| crystal | symmetry | system | functional | remark | result |
|---|---|---|---|---|---|
| HfSiO4 | I41/amd | Al on Si's site next to Si on Hf's site, charge 0, spin 1/2, about C1 symmetry, nucleus: O with 1 Si at 1.63 Å and 2 Hf at 2.13 to 2.24 Å, 4.92 Å from the atom with the most spin | r2SCAN on HSE06 geometries | a lower, rearranged state exists | net spin on the atom (in its Voronoi cell) 0.022 electrons |
| pristine Cu₂O(111) | - | O atom (in C13H17HfO; bonded to C and Hf) of reacted Hf(MeCp)2Me(OMe) (split into C13H17HfO (on O) and CH3 (on Cu)), coverage = 0.81/nm2 | r2SCAN on r2SCAN+rVV10 geometries | another termination may be more stable; the surface is metastable, as it has a lower form; includes a rearrangement of the slab; other products may be lower | Bader charge of O (ground state) -1.23 e |
| low-cristobalite SiO₂(101) (single-silanol coverage: 4.9 nm⁻²) | - | band of the In-O stretch of OH bonded to In (one mode per cell) at the reacting site after the step In-O-H* + HfCl4 → In-O-HfCl3* + HCl (earlier: InMe3 binds at O-H and loses Me as CH4, then H2O replaces the grafted group's Me with OH, releasing CH4 (twice)), slab model with a cell area of 1.6 nm² | r2SCAN+rVV10 | the product may have lower forms | mean length of the stretching bonds 1.997 Å; Cartesian force constant between the bond's two atoms (along the bond) 15.8 eV/Å² |
| second intermediate in the aqueous cleavage of the Si-H bond of Si(SiH3)2(OH)-H (a cluster model of silicon) by water (helped by NH3) | - | 3 further explicit waters, etchant at 1 mol/L, associative path; at this point: with the bond broken and a new group on the center | B3LYP-D4/C-PCM | - | Si-H distance (bond to the leaving group) 4.443 Å |
| GB diffusion of Ir in the Σ5 (310)[001] symmetric tilt GB of fcc Rh | - | - | RPBE | the same calculation in r2SCAN missed its lab check | activation energy including any defect formation (along [001]) 1.36 eV |
| monoclinic HfO₂ | P2₁/c | Mg–Ta complex (Mg(Hf)–Ta(Hf)), charge 0, spin 1/2, about C1 symmetry, nucleus: Ta with 7 O at 1.88 to 2.27 Å, part of the defect, 3.72 Å from the atom with the most spin | HSE06 hybrid DFT | transition-metal guests' couplings missed their lab check; this charge is never the stable one; the PAW potential made test molecules' isotropic parts too large; the isotropic part lacks core polarization; in a test radical the isotropic part was over 25% off the all-electron value | principal ¹⁸¹Ta hyperfine value (smallest in size) -0.94 MHz; principal ¹⁸¹Ta hyperfine value (middle in size) -1.10 MHz; principal ¹⁸¹Ta hyperfine value (largest in size) -1.33 MHz |
| HfZrO4 | Pc | Ti on Hf's site next to Y on Zr's site, polar orthorhombic phase, Hf and Zr in alternate (001) planes, charge 0, spin 1/2, about C1 symmetry, nucleus: O with 1 Ti at 1.93 Å, 1 Zr at 2.29 Å and 1 Hf at 2.46 Å, 2.23 Å from the atom with the most spin | HSE06 hybrid DFT | a lower, rearranged state exists | isotropic ¹⁷O hyperfine coupling a -53.8 MHz; axial ¹⁷O hyperfine coupling b (A∥ = a + 2b) -77.6 MHz; quadrupole coupling eQVzz/h of ¹⁷O -7.34 MHz; field-gradient asymmetry η 0.39; net spin on the atom (in its Voronoi cell) 0.492 electrons; net s spin on the atom (in its PAW sphere) 0.010 electrons |
| substitutional C on an O site with added F near the amorphous SiO₂/amorphous InGaZnO₄ interface | - | in the amorphous InGaZnO₄, 4.0 Å away from interface 1 | r2SCAN meta-GGA | one site in one model; shallow levels aren't counted; includes a wider rearrangement of the stack | stable charge across the gap of amorphous InGaZnO4 5 e |
| aqueous cleavage of the Ge-Ge bond of Ge(OGeH3)2(GeH3)-GeH3 (a cluster model of germanium under its native oxide) by F⁻ | - | microsolvated by 3 additional H2O, c(etchant) = 1 mol/L, direct path without an adduct | r2SCAN-D4/SMD//B3LYP-D4 | this method missed its lab check; the change with temperature is unreliable; ωB97M-V's barriers for Ge and SiGe are far above those from measured etch rates | log10 of the Eyring rate per bond in s⁻¹ (80 °C, 1 mol/L of etchant) -5.1 |
| Ge-I | - | Pt substitutional (Pt(Ge)), lowest-energy configuration for each charge state | HSE06 hybrid DFT | - | lowest principal value of the elastic dipole (positive if it expands the crystal) (charge +1, Fermi level at the valence band top) -3.1 eV; middle principal value of the elastic dipole (positive if it expands the crystal) (charge +1, Fermi level at the valence band top) -2.5 eV; highest principal value of the elastic dipole (positive if it expands the crystal) (charge +1, Fermi level at the valence band top) 4.5 eV |
| amorphous InGaZnO4 with 6.9 OH per nm² | - | C atom (bonded to H and 2 C, and to Zn of the surface) of intact adsorbed Pt(MeCp)Me3, coverage 0.86 per nm² | HSE06 ΔSCF on r2SCAN+rVV10 geometries | not checked against measurements; one small patch, and a learned potential made the glass; the surface is metastable, as it has a lower form; partly dissociated, with a bond stretched by over 18%; a bond of the surface opens | core-level C 1s binding-energy shift (relative to C bonded to H, 2 C and Pt in gaseous Pt(MeCp)Me3, 1.41, 1.43 and 2.33 Å from its heavy neighbours) -1.45 eV |
| RuO₂ (ruthenium oxide) | P4₂/mnm | interstitial C (Cᵢ), energetically preferred site, relative to C in diamond | RPBE on rescaled r2SCAN geometries | not checked against measurements; run without spin, though r2SCAN would give the crystal moments | solution energy (without zero-point energy) 2.68 eV |